First-principles data

Zn3CdSeTe3 (space group R3m)
functional: DFT (r2SCAN)
softest optical mode frequency at q = 0 (negative if unstable): 30.75 cm^-1
orientationally averaged electronic relative permittivity εr,∞: 7.505
mean long-wavelength refractive index: 2.740

In6PAs4Sb (space group Pmm2)
functional: GFN1-xTB (tight binding)
softest optical mode frequency at q = 0 (negative if unstable): -27.65 cm^-1

ScHf2Cu3 (space group P4/mmm)
functional: PET-OMAD-S (machine-learned potential)
softest optical mode frequency at q = 0 (negative if unstable): 64.03 cm^-1

SnAg5 (space group P-62m), +2% biaxial strain parallel to (0001)
functional: DFT-PBEsol
softest optical mode frequency at q = 0 (negative if unstable): 72.06 cm^-1

GaCo2Fe (space group Fm-3m), +2.4% biaxial strain parallel to (001)
functional: DFT (r2SCAN)
softest optical mode frequency at q = 0 (negative if unstable): 208.1 cm^-1

GeSi2 (space group I-4m2)
functional: DFT (r2SCAN)
softest optical mode frequency at q = 0 (negative if unstable): 108.1 cm^-1
directionally averaged lattice thermal conductivity κL at room temperature: 77.99 W m⁻¹ K⁻¹
κL (⊥ c, 300 K): 84.83 W m⁻¹ K⁻¹
Tr(κL)/3 at room temperature with zero isotopic mass variance: 89.53 W m⁻¹ K⁻¹

ScLi3As2 (space group P-3m1)
functional: hybrid DFT (HSE06)
softest optical mode frequency at q = 0 (negative if unstable): 136.2 cm^-1

VTi3CN3 (space group P4mm)
functional: DFT-PBEsol
softest optical mode frequency at q = 0 (negative if unstable): 184.2 cm^-1

HgAu2SiS2Se2 (space group Fmm2)
functional: DFT (r2SCAN)
softest optical mode frequency at q = 0 (negative if unstable): -33.80 cm^-1

RhMnTiGe (space group F-43m), +1.6% biaxial strain parallel to (001)
functional: MACE-MPA-0 (machine-learned potential)
softest optical mode frequency at q = 0 (negative if unstable): 174.1 cm^-1

Cd2SeTe (space group I-42d), external pressure of 0.5 GPa
functional: DFT (r2SCAN)
softest optical mode frequency at q = 0 (negative if unstable): 37.22 cm^-1

Ni2ReTi3 (space group P4/mmm)
functional: PET-OMat-S (machine-learned potential)
softest optical mode frequency at q = 0 (negative if unstable): 92.23 cm^-1

NiRuLaCa (space group Amm2)
functional: PET-OMat-S (machine-learned potential)
softest optical mode frequency at q = 0 (negative if unstable): 60.67 cm^-1

In3Zr (space group I4/mmm), +2.4% equibiaxial strain in (001), other strain components zero
functional: DFT (LDA)
softest optical mode frequency at q = 0 (negative if unstable): 70.06 cm^-1

Sn3Si7 (space group I-4m2)
functional: DFT (r2SCAN)
softest optical mode frequency at q = 0 (negative if unstable): 38.48 cm^-1

InGa3AlAs2Sb3 (space group Cm), at 4.5 GPa
functional: DFT (r2SCAN)
softest optical mode frequency at q = 0 (negative if unstable): 36.47 cm^-1